DFT results

Crystal & Functional & Electron barrier from the lower sheet into the upper [eV] \\
\hline
1L-GeS/1L-PbI$_2$ & r2SCAN+rVV10 with HSE06 band edges & 1.16 \\
1L-MoSi$_2$N$_4$/1L-Sb$_2$Te$_2$Se & r2SCAN+rVV10 with HSE06 band edges & 0.802 \\
1L-HfSe$_2$/1L-WSSe & r2SCAN+rVV10 with HSE06 band edges & -1.40 \\
1L-Bi$_2$Te$_2$Se/1L-BiBrTe & r2SCAN+rVV10 with HSE06 band edges & -0.457 \\
1L-MoSeS/1L-Mo$_x$W$_{1-x}$Se$_2$ (x = 0.5) & r2SCAN+rVV10 with HSE06 band edges & -0.652 \\
1L-GeS/1L-SnS$_2$ & r2SCAN+rVV10 with HSE06 band edges & 1.69 \\
PtSeS on WTeS & r2SCAN+rVV10 with HSE06 band edges & -0.215 \\
1L-MgAl$_2$Se$_4$/1L-MoSe$_2$ & r2SCAN+rVV10 with HSE06 band edges & 0.518 \\
1L-MoS$_2$/1L-PtSe$_2$ & r2SCAN+rVV10 with HSE06 band edges & -0.0315 \\
1L-MoTeSe/1L-ZrS$_2$ & r2SCAN+rVV10 with HSE06 band edges & 0.748 \\
1L-Mo$_x$W$_{1-x}$Se$_2$ (x = 0.5)/1L-MoTe$_2$ & r2SCAN+rVV10 with HSE06 band edges & 0.0603 \\
1L-Mo$_x$W$_{1-x}$Se$_2$ (x = 0.75)/1L-WSeS & r2SCAN+rVV10 with HSE06 band edges & 0.230 \\
MgCl2 on GeI2 & r2SCAN+rVV10 with HSE06 band edges & 1.79 \\
1L-InOCl/1L-HfSe$_3$ & r2SCAN+rVV10 with HSE06 band edges & 0.159 \\
1L-WSe$_2$/1L-HfNBr & r2SCAN+rVV10 with HSE06 band edges & 0.517 \\
1L-PtSeTe/1L-PtSTe & r2SCAN+rVV10 with HSE06 band edges & 0.0505 \\
1L-MgBr$_2$/1L-In2Se3-tet & r2SCAN+rVV10 with HSE06 band edges & 1.86 \\
1L-CdBr$_2$/1L-ZrSSe & r2SCAN+rVV10 with HSE06 band edges & 1.43 \\
MgI2 on MoTe2 & r2SCAN+rVV10 with HSE06 band edges & 1.16 \\
1L-PtTeS/1L-PtSSe & r2SCAN+rVV10 with HSE06 band edges & -1.14 \\
1L-MoTeSe/1L-Mo$_x$W$_{1-x}$Se$_2$ (x = 0.75) & r2SCAN+rVV10 with HSE06 band edges & -0.407 \\
1L-phosphorene/1L-PtS$_2$ & r2SCAN+rVV10 with HSE06 band edges & 0.336 \\
1L-PtTe$_2$/1L-WSTe & r2SCAN+rVV10 with HSE06 band edges & -0.847 \\
1L-CdI$_2$/1L-MgPSe$_3$ & r2SCAN+rVV10 with HSE06 band edges & 0.00465 \\